Calculated properties

the aqueous oxidation of the Si-Ge bond of Si(OSiH3)3-GeH3 (a cluster model of SiGe under its native oxide) by H2O2, 3 further explicit waters, etchant at 1 mol/L, a second alternative to the lowest path found, one-step oxidation
functional: r²SCAN-D4/SMD//B3LYP-D4
remark: this method missed its lab check; ωB97M-V's barriers for Ge and SiGe are far above those from measured etch rates
free energy of activation ΔG_act (25 °C, max. rise from reactants or any prior minimum): 57.4 kJ mol⁻¹

Si(NH₂)₂F-NH₂ + H₃O⁺ acid hydrolysis reaction in water (Si–N cleavage, silicon nitride cluster model), 3 further explicit waters, etchant at 1 mol/L, a second alternative to the lowest path found, associative path
functional: LC-ωPBE-D3(BJ)/SMD//B3LYP-D4
remark: this method missed its lab check; ωB97M-V's Si-N barriers are far below those from measured etch rates
free energy of activation ΔG_act (25 °C, max. rise from reactants or any prior minimum): 57.5 kJ mol⁻¹

the aqueous cleavage of the B-O bond of B(OH)2-OSi(OH)3 (a cluster model of borosilicate glass) by HF with H3O⁺, 3 further explicit waters, etchant at 1 mol/L, its parts already together, an alternative to the lowest path found, associative path
functional: ωB97M-V/C-PCM//B3LYP-D4
remark: this method missed its lab check
free energy of activation ΔG_act (25 °C, max. rise from reactants or any prior minimum): 44.9 kJ mol⁻¹

aqueous cleavage of the In-O bond of In(OH)2(H2O)-OGa(OH)2(H2O) (a cluster model of an oxide of In, Ga, Zn or Sn, such as IGZO or ITO) by HF with H3O⁺, 3 further explicit waters, etchant at 1 mol/L, its parts already together, an alternative to the lowest path found, a path on which the metal first binds the new group
functional: ωB97M-V/C-PCM//B3LYP-D4
remark: this method missed its lab check; the metal has fewer neighbors than in many solids, so may react far more easily than its film; the metal may hold too few waters; ωB97M-V's barriers on metals are below measured ones; forms with a further bridge, which can be much lower, were left out
free energy of activation ΔG_act (25 °C, max. rise from reactants or any prior minimum): 72.8 kJ mol⁻¹

aqueous Al(OH)₂(H₂O)-OAl(OH)₂(H₂O) + H₃PO₄ reaction (Al–O cleavage, Al₂O₃ cluster model), 3 further explicit waters, etchant at 1 mol/L, an alternative to the lowest path found, a path on which the metal first binds the new group
functional: PBE0-D3(BJ)/SMD//B3LYP-D4
remark: this method missed its lab check; the metal has fewer neighbors than in many solids, so may react far more easily than its film; the metal may hold too few waters; ωB97M-V's barriers on metals are below measured ones; forms with a further bridge, which can be much lower, were left out
free energy of activation ΔG_act (25 °C, max. rise from reactants or any prior minimum): 46.3 kJ mol⁻¹

the aqueous cleavage of the Ga-O bond of Ga(OH)2(H2O)-OGa(OH)2(H2O) (a cluster model of Ga2O3) by NH2OH (by its O), 3 further explicit waters, etchant at 1 mol/L, a path on which the metal first binds the new group
functional: ωB97M-V/C-PCM//B3LYP-D4
remark: this method missed its lab check; the metal has fewer neighbors than in many solids, so may react far more easily than its film; the metal may hold too few waters; ωB97M-V's barriers on metals are below measured ones; forms with a further bridge, which can be much lower, were left out
free energy of activation ΔG_act (25 °C, max. rise from reactants or any prior minimum): 44.0 kJ mol⁻¹
lg(k/s⁻¹) per bond from Eyring theory at 25 °C and c(etchant) = 1 mol/L: 5.1

the aqueous cleavage of the Si-O bond of Si(OH)2F-OSiH3 (a cluster model of SiO2) by OH⁻, 3 further explicit waters, etchant at 1 mol/L, an alternative to the lowest path found, associative path
functional: LC-ωPBE-D3(BJ)/SMD//B3LYP-D4
remark: this method missed its lab check
free energy of activation ΔG_act (25 °C, max. rise from reactants or any prior minimum): 62.0 kJ mol⁻¹

HF₂⁻ attack on a Si(OSiH₃)(OH)₂-OSiH₃ cluster representing SiO₂ with Si–O bond rupture in aqueous medium, 3 further explicit waters, etchant at 1 mol/L, associative path
functional: PBE0-D3(BJ)/SMD//B3LYP-D4
remark: this method missed its lab check
free energy of activation ΔG_act (25 °C, max. rise from reactants or any prior minimum): 51.8 kJ mol⁻¹
lg(k/s⁻¹) per bond from Eyring theory at 25 °C and c(etchant) = 1 mol/L: 3.7

Si-Si bond cleavage in SiH(SiH₃)₂-SiH₃ (a cluster model of silicon) by NH₂O⁻ in aqueous solution, 3 further explicit waters, etchant at 1 mol/L, an alternative to the lowest path found, associative path
functional: ωB97M-V/C-PCM//B3LYP-D4
remark: this method missed its lab check
free energy of activation ΔG_act (25 °C, max. rise from reactants or any prior minimum): 75.5 kJ mol⁻¹

aqueous cleavage of the Hf-O bond of Hf(OH)3-OZr(OH)3 (a cluster model of doped or mixed HfO2) by HF with H3O⁺, 3 further explicit waters, etchant at 1 mol/L, its parts already together, an alternative to the lowest path found, a path on which the metal first binds the new group
functional: PBE0-D3(BJ)/SMD//B3LYP-D4
remark: this method missed its lab check; the metal has fewer neighbors than in many solids, so may react far more easily than its film; the metal may hold too few waters; ωB97M-V's barriers on metals are below measured ones; forms with a further bridge, which can be much lower, were left out
free energy of activation ΔG_act (25 °C, max. rise from reactants or any prior minimum): 68.9 kJ mol⁻¹

the aqueous oxidation of the Si-Si bond of SiH2(OH)-Si(OH)3 (a cluster model of silicon) by H2O2, 3 further explicit waters, etchant at 1 mol/L, an alternative to the lowest path found, multistep oxidation
functional: ωB97M-V/SMD//B3LYP-D4
remark: this method missed its lab check
free energy of activation ΔG_act (25 °C, max. rise from reactants or any prior minimum): 90.5 kJ mol⁻¹

hydrolysis of SiF₃–OSiH₃ (a cluster mimicking SiO₂) at the Si–O bond promoted by NH₃(aq), 3 further explicit waters, etchant at 1 mol/L, an alternative to the lowest path found, associative path
functional: r²SCAN-D4/SMD//B3LYP-D4
remark: this method missed its lab check
free energy of activation ΔG_act (25 °C, max. rise from reactants or any prior minimum): 45.1 kJ mol⁻¹

breaking of the W-O bond in a cluster model of WO₃, WO₂(OH)-OWO₂OH, on reaction with Cl⁻ in the aqueous phase, 3 further explicit waters, etchant at 1 mol/L, an alternative to the lowest path found, a path on which the metal first binds the new group
functional: ωB97M-V/C-PCM//B3LYP-D4
remark: this method missed its lab check; the metal has fewer neighbors than in many solids, so may react far more easily than its film; the metal may hold too few waters; ωB97M-V's barriers on metals are below measured ones; forms with a further bridge, which can be much lower, were left out
free energy of activation ΔG_act (25 °C, max. rise from reactants or any prior minimum): 70.1 kJ mol⁻¹

the aqueous cleavage of the Al-Sb bond of Al(OH)2(H2O)-SbH2 (a cluster model of AlSb) by H3PO4, 3 further explicit waters, etchant at 1 mol/L, a path on which the metal first binds the new group
functional: LC-ωPBE-D3(BJ)/SMD//B3LYP-D4
remark: this method missed its lab check; the metal has fewer neighbors than in many solids, so may react far more easily than its film; the metal may hold too few waters; ωB97M-V's barriers on metals are below measured ones
free energy of activation ΔG_act (25 °C, max. rise from reactants or any prior minimum): 41.0 kJ mol⁻¹
lg(k/s⁻¹) per bond from Eyring theory at 25 °C and c(etchant) = 1 mol/L: 5.6

HF₂⁻-mediated Si–N bond breaking in the Si(NH₂)₂F-NHSiH₃ cluster model of silicon nitride in water, 4 further explicit waters, etchant at 1 mol/L, associative path
functional: ωB97M-V/C-PCM//B3LYP-D4
remark: this method missed its lab check; probably overstates the barrier, as another protonated group would leave first; another path, with a much lower barrier, may be taken instead; ωB97M-V's Si-N barriers are far below those from measured etch rates
free energy of activation ΔG_act (25 °C, max. rise from reactants or any prior minimum): 44.3 kJ mol⁻¹
lg(k/s⁻¹) per bond from Eyring theory at 25 °C and c(etchant) = 1 mol/L: 5.0

F⁻-assisted aqueous reaction SiF₃-N(SiH₃)₂ + H2O (Si–N cleavage, silicon nitride cluster model), 3 further explicit waters, etchant at 1 mol/L, an alternative to the lowest path found, associative path
functional: PBE0-D3(BJ)/SMD//B3LYP-D4
remark: this method missed its lab check; ωB97M-V's Si-N barriers are far below those from measured etch rates
free energy of activation ΔG_act (25 °C, max. rise from reactants or any prior minimum): 66.3 kJ mol⁻¹

aqueous cleavage of the Ga-N bond of [Ga(OH)3-NH2]⁻ (a cluster model of GaN in an alkali) by water, 3 further explicit waters, in pure water, hydrolysis
functional: r²SCAN-D4/SMD//B3LYP-D4
remark: this method missed its lab check; the metal has fewer neighbors than in many solids, so may react far more easily than its film; the metal may hold too few waters; ωB97M-V's barriers on metals are below measured ones
free energy of activation ΔG_act (25 °C, max. rise from reactants or any prior minimum): 9.5 kJ mol⁻¹
log₁₀(k_TST/s⁻¹) per bond (pure H₂O, 25 °C): 11.1

HF-induced Si–Si bond breaking in water at a SiHF-Si edge position of the H-passivated Si10 cage mimicking Si(100), 3 further explicit waters, etchant at 1 mol/L, an alternative to the lowest path found, associative path
functional: LC-ωPBE-D3(BJ)/SMD//B3LYP-D4
remark: this method missed its lab check
free energy of activation ΔG_act (25 °C, max. rise from reactants or any prior minimum): 97.1 kJ mol⁻¹

breaking of the Ge-O bond in a cluster model of GeO₂, Ge(OH)₃-OGe(OH)₃, on reaction with F⁻ in the aqueous phase, 3 further explicit waters, etchant at 1 mol/L, associative path
functional: r²SCAN-D4/SMD//B3LYP-D4
remark: this method missed its lab check
free energy of activation ΔG_act (25 °C, max. rise from reactants or any prior minimum): 53.1 kJ mol⁻¹
lg(k/s⁻¹) per bond from Eyring theory at 25 °C and c(etchant) = 1 mol/L: 3.5

H₂SO₄-promoted Si–N hydrolysis of the silicon nitride model cluster Si(OH)₃-N(SiH₃)₂ in water, 3 further explicit waters, etchant at 1 mol/L, its parts already together, associative path
functional: PBE0-D3(BJ)/SMD//B3LYP-D4
remark: this method missed its lab check; ωB97M-V's Si-N barriers are far below those from measured etch rates
free energy of activation ΔG_act (25 °C, max. rise from reactants or any prior minimum): 55.4 kJ mol⁻¹
log10 of the pseudo-first-order Eyring rate constant per bond in s⁻¹ at 25 °C and 1 mol/L preassociated etchant: 3.1

hydrolysis of the Ge-Ge bond in Ge(GeH₃)(OH)₂-GeH₃ (a cluster model of germanium) in aqueous solution, 3 further explicit waters, in pure water, associative path
functional: ωB97M-V/C-PCM//B3LYP-D4
remark: this method missed its lab check; ωB97M-V's barriers for Ge and SiGe are far above those from measured etch rates
free energy of activation ΔG_act (25 °C, max. rise from reactants or any prior minimum): 140.0 kJ mol⁻¹
log₁₀(k_TST/s⁻¹) per bond (pure H₂O, 25 °C): -11.7

wet-chemical oxidation of the Si-Ge bond in native-oxide-capped SiGe (Si(OSiH₃)₃-GeH₃ cluster) by aqueous PAA (peracetic acid), 3 further explicit waters, etchant at 1 mol/L, multistep oxidation
functional: r²SCAN-D4/SMD//B3LYP-D4
remark: this method missed its lab check; ωB97M-V's barriers for Ge and SiGe are far above those from measured etch rates
free energy of activation ΔG_act (25 °C, max. rise from reactants or any prior minimum): 59.1 kJ mol⁻¹
lg(k/s⁻¹) per bond from Eyring theory at 25 °C and c(etchant) = 1 mol/L: 2.4

the aqueous cleavage of the Si-N bond of Si(OH)3-N(SiH3)2 (a cluster model of silicon nitride) by water (helped by ethylenediamine), 3 further explicit waters, etchant at 1 mol/L, associative path
functional: r²SCAN-D4/SMD//B3LYP-D4
remark: this method missed its lab check; ωB97M-V's Si-N barriers are far below those from measured etch rates
free energy of activation ΔG_act (25 °C, max. rise from reactants or any prior minimum): 59.3 kJ mol⁻¹
lg(k/s⁻¹) per bond from Eyring theory at 25 °C and c(etchant) = 1 mol/L: 2.4

aqueous F⁻ attack on cluster-modeled low-k organosilicate (Si(OH)₃-CH₃) with Si-C bond rupture, 3 further explicit waters, etchant at 1 mol/L, associative path
functional: ωB97M-V/C-PCM//B3LYP-D4
remark: this method missed its lab check
free energy of activation ΔG_act (25 °C, max. rise from reactants or any prior minimum): 150.0 kJ mol⁻¹
lg(k/s⁻¹) per bond from Eyring theory at 25 °C and c(etchant) = 1 mol/L: -13.5